We ran r2SCAN meta-GGA on a neutral Pd vacancy (V_Pd) in hexagonal SrPd3CuB [P6/mmm, hexagonal] (36-atom cell) and found that its largest shift of a host atom is 0.098 Å.
We ran r2SCAN meta-GGA on the Sn<sub>i</sub><sup>×</sup> defect in rhombohedral HfSn<sub>3</sub>S<sub>7</sub>Se [#160] (24 atoms per supercell) and found that its largest shift of a host atom is 0.278 Å.
We ran r2SCAN meta-GGA on the Al<sub>i</sub><sup>×</sup> defect in monoclinic CaAu<sub>8</sub>Al<sub>4</sub> [#12] (26 atoms per supercell) and found that its largest shift of a host atom is 0.411 Å.
We ran r2SCAN meta-GGA on the Ga<sub>i</sub><sup>×</sup> defect in tetragonal La<sub>2</sub>Au<sub>4</sub>Ga<sub>3</sub>Sb [#115] (30 atoms per supercell) and found that its largest shift of a host atom is 1.151 Å.
When the N<sub>i</sub><sup>×</sup> defect in orthorhombic Nb<sub>7</sub>Mo<sub>5</sub> [#65] (24 atoms per supercell) is calculated with r2SCAN meta-GGA, the largest shift of a host atom is 0.327 Å.
When a neutral H interstitial in Sr2Zn3Al4Si [P-4m2] (30-atom cell) is calculated with r2SCAN meta-GGA, the largest shift of a host atom is 0.115 Å.
We ran r2SCAN meta-GGA on a neutral Rh vacancy in Fe3RhCo2 [P4/mmm] (24-atom cell) and found that its largest shift of a host atom is 0.088 Å.
When the Vac<sub>S</sub><sup>×</sup> defect (site 4 of 4) in monoclinic CsVP<sub>2</sub>S<sub>7</sub> [#5] (33 atoms per supercell) is calculated with HSE06 hybrid DFT, the largest shift of a host atom is 0.420 Å.
When a neutral Tl interstitial in TlAu3O6 [C2/m] (30-atom cell) is calculated with r2SCAN+D3(BJ), the largest shift of a host atom is 0.427 Å.
We ran r2SCAN meta-GGA on the Li<sub>i</sub><sup>×</sup> defect in monoclinic Rb<sub>3</sub>As<sub>2</sub> [#15] (30 atoms per supercell) and found that its largest shift of a host atom is 0.730 Å.
When the Sn<sub>i</sub><sup>×</sup> defect in monoclinic Rh<sub>4</sub>Sn<sub>3</sub>Sb [#6] (32 atoms per supercell) is calculated with r2SCAN meta-GGA, the largest shift of a host atom is 2.345 Å.
When the In<sub>S</sub><sup>×</sup> defect (site 4 of 4) in trigonal Nb<sub>6</sub>InS<sub>8</sub> [#143] (30 atoms per supercell) is calculated with r2SCAN meta-GGA (remark: doubtful: a reported test of magnetic order or of stability may not show what is said of it), the largest shift of a host atom is 0.844 Å.